Calculated properties

formula	symmetry	theory	result
Rb2LaThS4	P2/m	r²SCAN+rVV10	g(E_F) 0.53 per eV per atom
Zr2Fe2In	Cmmm	r2SCAN	Zr 4d partial density of states at the Fermi level per eV per Zr atom 0.69; Fe 3d partial density of states at the Fermi level per eV per Fe atom 0.50; In 5s partial density of states at the Fermi level per eV per In atom 0.026; In 5p partial density of states at the Fermi level per eV per In atom 0.23
Mg2MoGa3	Cmcm	r2SCAN	interband part of Im ε(ω) at a photon energy of 3 eV 16; interband part of Im ε(ω) at a photon energy of 5 eV 13
Sr3In2Sn3	Cmcm	r2SCAN	Bader partial charge averaged over Sr sites 1.34 e; Bader partial charge averaged over In sites -0.35 e; Bader partial charge averaged over Sn sites -1.11 e
BaNiNp2S4	Cmcm	r2SCAN	Bader partial charge averaged over Ba sites 1.44 e; Bader partial charge averaged over Ni sites 0.22 e; Bader partial charge averaged over Np sites 1.77 e; Bader partial charge averaged over S sites -1.30 e
Sr2CaTeO6	R-3	r2SCAN	conduction-band density-of-states effective mass 0.51 m_0; effective density of states at the conduction band edge at 300 K 9.2e+18 cm⁻³; CB1–CB2 separation 2.28 eV; hole eff. mass 3.5 m_0; valence band DOS mass 9.5 m_0; effective density of states for holes at T = 300 K 7.4e+20 cm⁻³
Sc5In2Si	I4/mcm	r2SCAN	magnetization M 0.1 Bohr magnetons per atom
LaYAg2Bi4	P4mm	r²SCAN+rVV10	occupation n_5d per La atom 2.2; La 5d-band center vs. E_F (occupied states) -2.30 eV; occupation n_4f per La atom 0.2; La 4f-band center vs. E_F (occupied states) -1.29 eV; occupation n_4d per Y atom 2.1; Y 4d-band center vs. E_F (occupied states) -2.34 eV
La10Sn4O3	I4/mmm	r2SCAN	heat of formation -1.6 eV atom⁻¹
BaZn3Sb3	R-3	r²SCAN+rVV10	ρλ along the worst axis 136 ×10⁻¹⁶ Ω m²
CsRbAuAs	Ama2	r²SCAN+rVV10	Au–As nearest-neighbor distance 2.50 Å; Rb–As nearest-neighbor distance 3.55 Å; Cs–As nearest-neighbor distance 3.62 Å
Ca2Rh3GaSi4	P-4m2	r2SCAN	g(E_F) 0.51 per eV per atom